Calculations on the gas-phase ligand exchange Si(CH3)4 + AlCl3 → SiCl(CH3)3 + Al(CH3)Cl2 with CCSD(T)//ωB97X-D3(BJ) (remark: not checked against measurements) yield a molar reaction enthalpy ΔrH at T = 298 K of 29.0 kJ mol⁻¹.

Calculations on the gas-phase reaction In(OMe) → InH + HCHO with ωB97M(2)//PBE0-D3(BJ) (remark: not checked against measurements) yield a ΔH(298 K) of reaction of 186.8 kJ mol⁻¹.

Calculations on the formation of GeCl3 and CH3Cl from GeCl4 and CH3 via gas-phase abstraction with ωB97M-V//ωB97X-D3(BJ) yield a molar reaction enthalpy ΔrH at T = 298 K of 25.9 kJ mol⁻¹, a molar Gibbs energy change on reaction at 100 °C and a pressure of 1 bar of 16.2 kJ mol⁻¹, a molar Gibbs energy change on reaction at 200 °C and a pressure of 1 bar of 14.1 kJ mol⁻¹, a molar Gibbs energy change on reaction at 300 °C and a pressure of 1 bar of 12.2 kJ mol⁻¹ and a molar Gibbs energy change on reaction at 400 °C and a pressure of 1 bar of 10.6 kJ mol⁻¹.

With r2SCAN-D4//ωB97X-D3(BJ), we obtain for the gas-phase reaction HfCp2Cl2 + SiH(NH2)3 → HfHCpCl2 + Si(NH2)3(cyclo[CHCHCHCHCH]) (second reactant: a molecular model of a hydride on nitride; surface modeled: silicon nitride) (remark: not checked against measurements) a molar reaction enthalpy ΔrH at T = 298 K of 141.6 kJ mol⁻¹.

With r2SCAN-D4//ωB97X-D3(BJ), we obtain for the gas-phase conversion of SnCl4 to Sn(SiCl3)Cl3 via silylation by SiHCl3 with release of HCl (remark: not checked against measurements) a molar reaction enthalpy ΔrH at T = 298 K of 48.3 kJ mol⁻¹.

Calculations on gas-phase SiH4 activation by RhCl(CO) through oxidative addition to yield RhH(SiH3)Cl(CO) with CCSD(T)//ωB97X-D3(BJ) (remark: the same calculation in ωB97M-V missed its lab check on transition metals' reaction enthalpies) yield a molar reaction enthalpy ΔrH at T = 298 K of -191.2 kJ mol⁻¹.

With ωB97M(2)//PBE0-D3(BJ), we obtain for the gas-phase reaction Ga(tBu)3 + NH3 → Ga(tBu)2(NH2) + isobutane (remark: not checked against measurements) a ΔH(298 K) of reaction of -89.8 kJ mol⁻¹.

With r2SCAN-D4//PBE0-D3(BJ), we obtain for the gas-phase reaction InH2(hmds) → InH + SiMe3(NHSiMe3) (hmds: bis(trimethylsilyl)amido) (remark: not checked against measurements) a ΔH(298 K) of reaction of 40.2 kJ mol⁻¹.

Calculations on the gas-phase reaction CH3CH2SH + SiCl(OSiH3)3 → HCl + Si(OSiH3)3(SCH2CH3) (second reactant: a molecular model of a chloride; surface modeled: silica) with r2SCAN-D4//ωB97X-D3(BJ) (remark: not checked against measurements) yield a molar reaction enthalpy ΔrH at T = 298 K of 39.1 kJ mol⁻¹.

Calculations on the gas-phase reaction CH2CHNH2 → CH2CHNH + H with PBE0-D3(BJ) yield an enthalpy change for the reaction at 298 K of 360.0 kJ mol⁻¹ and a reaction entropy ΔS at T = 298 K and p = 1 bar of 109 J/(mol K).

Calculations on the gas-phase reaction CoCl2 + SiH4 → CoHCl + SiH3Cl with ωB97M(2)//PBE0-D3(BJ) (remark: not checked against measurements) yield a ΔH(298 K) of reaction of 79.6 kJ mol⁻¹.

With rev-vdW-DF2//PBE0-D3(BJ), we obtain for the gas-phase reaction Al(CH3)ClI → AlClI + CH3 (remark: not checked against measurements) an enthalpy change for the reaction at 298 K of 320.4 kJ mol⁻¹.

Calculations on the gas-phase reaction VCl4 + NH3 → VCl3(NH2) + HCl with ωB97M-V//PBE0-D3(BJ) (remark: not checked against measurements) yield a ΔH(298 K) of reaction of 25.7 kJ mol⁻¹, a Gibbs free energy of reaction at 298 K and 1 bar of 21 kJ mol⁻¹, a Gibbs free energy of reaction at 500 K and 1 bar of 17 kJ mol⁻¹ and a Gibbs free energy of reaction at 700 K and 1 bar of 12 kJ mol⁻¹.

Calculations on the gas-phase reaction CF2O → CFO + F with PBE0-D3(BJ) yield an enthalpy change for the reaction at 298 K of 503.3 kJ mol⁻¹ and a reaction entropy ΔS at T = 298 K and p = 1 bar of 149 J/(mol K).

Calculations on the gas-phase reaction Sn(OtBu)2 → Sn(OH)(OtBu) + Me2C=CH2 with r2SCAN-D4//PBE0-D3(BJ) (remark: not checked against measurements) yield a ΔH(298 K) of reaction of 59.6 kJ mol⁻¹.

With ωB97M-V//ωB97X-D3(BJ), we obtain for the gas-phase reaction Ti(N(CH3)2)4 + C6H5OH → Ti(OC6H5)(N(CH3)2)3 + HN(CH3)2 (second reactant: a molecular model of a phenolic hydroxyl; surface modeled: an oxidised carbon mask, or a resist) (remark: not checked against measurements) a molar reaction enthalpy ΔrH at T = 298 K of -74.6 kJ mol⁻¹, a molar Gibbs energy change on reaction at 100 °C and a pressure of 1 bar of -73.6 kJ mol⁻¹, a molar Gibbs energy change on reaction at 200 °C and a pressure of 1 bar of -72.9 kJ mol⁻¹, a molar Gibbs energy change on reaction at 300 °C and a pressure of 1 bar of -71.9 kJ mol⁻¹ and a molar Gibbs energy change on reaction at 400 °C and a pressure of 1 bar of -70.9 kJ mol⁻¹.